At the r2SCAN+rVV10 level, the ligand transfer F* + AlCl(CH3)2 → Cl* + AlF(CH3)2, which hands Cl to a top Al atom (originally bonded to 3 O and 3 F) on fluorinated α-Al₂O₃(0001), θ(F) = 15.3 nm⁻² (1.37 nm² cell) shows a zero-point energy correction to the activation barrier, relative to the adsorbed state of 0.00 eV, a ZPE correction to ETS (referenced to separated reactants) of 0.03 eV and a ΔZPE of adsorption before reaction of 0.03 eV.

According to harmonic transition-state theory on rev-vdW-DF2, the reaction Si2* → 2 Si* on Al/Sc-terminated Al3Sc(111) (remark: this method missed its lab check on barriers; the saddle has no imaginary mode on a rigid slab; the barrier may be too low, as DFT didn't follow the whole path) has a 200 °C forward rate constant, log10(k/s⁻¹) of 11.3, a 300 °C forward rate constant, log10(k/s⁻¹) of 11.6, a 400 °C forward rate constant, log10(k/s⁻¹) of 11.8 and a log10 of the reverse reaction rate per site in s⁻¹ at unit coverages and 300 °C of 6.4.

At the r2SCAN with HSE06 band edges level, a C interstitial in cubic BAs in F-43m, cubic (remark: a lower state may be missing) shows a zero-phonon energy for electron capture at a centre of charge +1 of 1.06 eV.

At the rev-vdW-DF2 level, Nb(CH₃NCH₂)(N(CH₃)₂) surface species on Si-terminated NbSi₂(10-12) shows a maximum C–N bond distance in the adsorbate of 1.49 Å.

According to r2SCAN+rVV10, the reaction Si-H + NH3 → Si-NH2 + H2 of one molecule with one Si-H bond in a-SiC:H (42 at.% H, Si₄₀C₄₄H₆₀) (at one 1.5 Å bond picked for a low transition state, with the attacked Si bonded to 1 H and 3 C, and the leaving H to 1 Si, with the molecule beside it, before it reacts) (remark: the glass is a bond-switching model) has a net atomic charge on the attacked Si (Bader) of 2.71 e, an AIM charge on the departing hydrogen atom of -0.67 e, a Bader effective charge of the N atom originating from the molecule of -1.20 e and a partial charge (Bader) on the transferred H of 0.40 e.

At the B3LYP-D4/C-PCM level, the third transition state in the aqueous cleavage of the Si-O bond of Si(OSiH3)3-OH (a cluster model of SiO2) by NH3 (3 further explicit waters, etchant at 1 mol/L, associative path; at this point: 3 H transfers) shows a Si–O distance to the leaving group of 1.794 Å and an imaginary frequency magnitude of 740 cm^-1.

At the PBEsol on HSE06 geometries level, O on the N site paired with a N vacancy defect in β-Si₃N₄ in P6₃/m, hexagonal (charge -1, spin 1/2, on the N site with 3 Si at a mean 1.73 Å and the N site with 3 Si at a mean 1.74 Å, about Cs symmetry, nucleus: Si with 3 N at 1.73 to 1.78 Å and 1 Si at 2.33 Å, 2.33 Å from the atom with the most spin, mean of 2 alike) (remark: the isotropic part lacks core polarization) shows a ²⁹Si isotropic hf coupling (Axx + Ayy + Azz)/3 of 23.1 MHz and a ²⁹Si dipolar hyperfine coupling T (A∥ = a_iso + 2T) of -2.56 MHz.

According to LAK on r2SCAN geometries, a Ga atom (neighbours O at 1.84, 1.84 and 1.88 Å; nearest metal Zn at 2.93 Å; 1.91 Å from the defect) with the most spin in its sphere at an O vacancy (charge +1; the missing O was bonded to 1 In, 1 Ga and 2 Zn; nearest metals Ga at 1.9 Å, Zn at 2.3 Å, In at 2.4 Å, Zn at 2.4 Å and In at 3.6 Å) in amorphous InGaZnO4 (remark: a learned potential made the glass; it may ionize in a larger cell; this form is never the stable one in HSE06) has a s-projected atomic spin population (PAW sphere) of 0.128 electrons, a p contribution to the atom's net spin in its projector augmented-wave (PAW) sphere of 0.110 electrons and a d-orbital spin population in the atom's PAW sphere of 0.002 electrons.

According to r2SCAN-D4/SMD//B3LYP-D4 with no outer waters and a literature proton hydration energy, the aqueous half-reaction [CeF3(H2O)5]⁺ + e⁻ ⇌ [CeF3(H2O)3] + 2 H2O (remark: the same calculation in ωB97M-V/SMD missed its lab check; the method's mean absolute error on like measurements is 0.26 V; Ce's f orbital was held fixed, which can move it by several kJ/mol) has a standard electrode potential vs SHE of 0.09 V.

At the RPBE//rev-vdW-DF2 level, the reaction OH* → H* + O* on N-terminated ε-TaN(10-11) shows an activation energy (Ea) relative to the adsorbed reactant state of 0.64 eV.

According to RPBE on r2SCAN geometries, S_Cu at the (111) intrinsic stacking fault in Cu in Fm-3m, cubic (remark: not checked against measurements) has a segregation energy at the site closest to the fault plane (negative = bound) of -0.112 eV.

According to a collision-limit estimate on r2SCAN-D4//PBE0-D3(BJ) with Lindemann falloff, the gas-phase reaction MoCl5 → MoCl4 + Cl (remark: not checked against measurements) has a log10(k_max / s⁻¹) at 300 °C in 100 Pa N₂, with k_max an upper bound on the rate constant of -2.4.

At the optB88-vdW//r2SCAN+rVV10 level, HfI4 adsorbed on a full inhibitor layer of trimethoxy(propyl)silane (bound by Si(nPr)(OMe)3 + H* → SiC5H13O2* + CH4O; 2.5 per nm²) on amorphous HfO₂ with 6.7 OH per 100 Å² of surface (1.19 nm² cell) (remark: not checked against measurements; one patch of a glass that a learned potential made) shows a molecular adsorption energy (negative if bound) of -0.74 eV.

At the transition-state theory on r2SCAN+rVV10 level, the reaction Ru(tmm)(CO)3 → Ru(tmm)(CO)2* + CO* (Ru(tmm)(CO)3 = tricarbonyl(trimethylenemethane)ruthenium) on bare Pt(111) (1.07 nm² cell, gas at 10 Pa) (remark: this method missed its lab check on sticking probabilities; its electronic state is in doubt; the adsorbed molecule has a nearly broken bond) shows a log10(A / s⁻¹) for the reaction from the adsorbed state at 250 °C of 13.4 and a log10 of the surface reaction rate constant relative to the adsorbed state, k in s⁻¹, T = 250 °C of 10.9.

At the HSE06-D3(BJ)//r2SCAN+rVV10 level, the reaction BH2* → BH* + H* (decomposition of an adsorbed fragment; the group's H moves to a surface Si atom that is three or more bonds from its site, and its B atom bonds to a surface Si atom that is two bonds from its site) at the two atoms of one dimer (Si-BH2 and Si-H) on otherwise clean Si (001)-2×1 surface with +3.0% in-plane lattice strain (2.51 nm² cell) (remark: r2SCAN+rVV10 missed its lab check on barriers; a bare dimer is flat rather than buckled in some state; a spin crossing wasn't calculated; its electronic state is in doubt; on this stretched face a flat dimer may be lower; the surface rearranged as it relaxed) shows an Ea,rev of 2.66 eV.

According to rev-vdW-DF2, Ag in place of one Co atom 4.1 Å below the Al/Co-terminated CoAl(110) surface (remark: this method missed its lab check on pure metals) has an E_sub (Ag from Ag(s), Co to FM Co(s)) of 1.95 eV.